hexagonal ordered In₀.₅Ga₀.₅Se₀.₅Te₀.₅ [P6₃mc]
functional: r²SCAN+rVV10
calculated largest eigenvalue gap in the neighborhood of the Fermi level: 0.985 eV
calculated electronic gap between occupied and empty levels: 0.985 eV

orthorhombic Ru₂BaGe₂ [Fddd], neutral V(Ge) center, 30-atom host supercell, chemical potentials taken from the elemental phases
functional: PBEsol
defect formation enthalpy ΔHf: 4.4 eV

hexagonal SnNi₃ [P6₃/mmc], Li(Ni) center, 1/18 substitution
functional: PBEsol
DOS near EF (about ±0.4 eV): 0.756 states/eV per atom

triclinic GeSbF₅ [P1]
functional: rVV10
a-axis lattice constant: 5.778 Å
cell length b: 6.240 Å
length of lattice vector c: 7.166 Å

KNa4I5 [Immm], (100) surface, 9.2 Å film
functional: r²SCAN+D3(BJ)-ATM
calculated band gap: 4.0 eV

monoclinic MnPbBr₄ [P2/m], 2D sheet, 2-layer slab
functional: LDA
ionization energy: 6.2 eV

tetragonal AgSr₂ [I4/mcm], (101) facet, t_film = 15.8 Å
functional: r²SCAN+SOC
remark: doubtful: it includes the strain energy of another functional's geometry
specific surface energy: 0.4 J m⁻²

tetragonal ZnScMg₂ [I4/mmm], Ta(Sc) center, 1/10 substitution
functional: HSE06
remark: doubtful
substitutional energy: 1.7 eV

tetragonal Au₂KAsO₄ [I-42m]
functional: SCAN
DOS near EF (about ±0.4 eV): 0.201 states/eV per atom

MgPb3S2Se2 [R-3m]
functional: PBEsol
remark: without LO-TO splitting
highest phonon wavenumber at q = 0 (without LO–TO splitting): 244 cm^-1

CrW5B8 [C2]
functional: r2SCAN
calculated band gap: 0.0 eV

triclinic Na₂SVO₄F₃ [P-1], neutral v(Na) center (next to 2 F and 5 O), simulation box of 44 atoms
functional: HISS
calculated electronic gap between occupied and empty levels: 0.914 eV
total magnetic moment per cell: 7 μ_B
max. atomic spin moment ms: 1.643 μ_B

monoclinic ordered In₀.₈Al₀.₂P₀.₄As₀.₆ [Cm]
functional: r²SCAN0
calculated largest eigenvalue gap in the neighborhood of the Fermi level: 1.867 eV
calculated electronic gap between occupied and empty levels: 1.867 eV

rhombohedral Bi₂AuTe [R-3m], (11-20) facet, t_film = 8.3 Å
functional: PBEsol
workfunction: 4.4 eV

monoclinic ordered In₀.₆Al₀.₄As₀.₂Sb₀.₈ [C2], (100) facet, t_film = 14.9 Å
functional: HSE06
ionization energy: 5.0 eV

monoclinic AgLaCaTe₃ [P2₁/m]
functional: HSE12s
calculated min. direct gap: 1.316 eV